First-principles data

Zr3N4 (Fd-3m), (100) surface by r2SCAN -> surface energy 1.21 J/m²
tetragonal AgAuIn2S4 (I-42m), (001) facet by r2SCAN+rVV10 -> surface energy 0.21 J/m²
tetragonal KAcS2 (P4/mmm), (103) facet by r2SCAN+rVV10 (remark: perhaps lowered by a distortion) -> surface energy 0.58 J/m²
monoclinic ZnGa2Te2Se2 (C2), (001) facet by r2SCAN+rVV10 -> surface energy 0.57 J/m²
Cs2NiTe2 (Pbam), (100) surface, no spin by r2SCAN+rVV10 -> surface energy 0.30 J/m²
cubic LiSr6Mg23 (Fm-3m), (310) facet by r2SCAN -> surface energy 0.67 J/m²
ErHg2 (P6/mmm), (10-11) surface by r2SCAN -> surface energy 0.85 J/m²
orthorhombic samarium scandium oxide (Pnma), (100) facet by r2SCAN -> surface energy 1.39 J/m²
tetragonal selenious anhydride (P41212), (001) facet by r2SCAN+rVV10 (remark: perhaps lowered by a distortion) -> surface energy 0.36 J/m²
orthorhombic La3CuAs2Te2 (Fdd2), (210) facet by r2SCAN -> surface energy 0.77 J/m²
Ti8NbGa2SbH3 (P4/mmm), (001) surface by PBEsol -> surface energy 1.69 J/m²
tetragonal CdZnGeSe4 (I-4), (121) facet by r2SCAN -> surface energy 0.38 J/m²
rhombohedral SnGe (R-3m), (02-21) facet by r2SCAN -> surface energy 0.86 J/m²
hexagonal W2Se3S (P-6m2), (0001) facet by r2SCAN+rVV10 -> surface energy 0.20 J/m²
orthorhombic ZnSiN2 (Pna21), (100) surface by r2SCAN -> surface energy 2.14 J/m²
vanadium aluminium carbide MAX phase (P63/mmc), (0001) facet by r2SCAN -> surface energy 2.50 J/m²
orthorhombic Si16BC14N (Pmm2), (001) facet by r2SCAN (remark: may be polar) -> surface energy 3.02 J/m²
CaGa2O4 (P21/c), (11-1) surface by r2SCAN -> surface energy 1.01 J/m²
InSb2 (P-3m1), (11-20) surface by r2SCAN (remark: perhaps lowered by a distortion) -> surface energy 0.33 J/m²
tetragonal Ag2InGaTe4 (I-4), (100) facet by r2SCAN (remark: perhaps lowered by a distortion) -> surface energy 0.50 J/m²
cubic thallium monofluoride (Fm-3m), (100) facet by r2SCAN+rVV10 -> surface energy 0.13 J/m²
CuAu-I ordered InGaAs2, (112) facet by r2SCAN+rVV10 -> surface energy 0.74 J/m²
ThRuAsO (P4/nmm), (112) surface by r2SCAN -> surface energy 1.29 J/m²
rhombohedral Na4Tl4Al6Si6O24BrF (R3), (01-12) facet by r2SCAN (remark: perhaps lowered by a distortion) -> surface energy 1.06 J/m²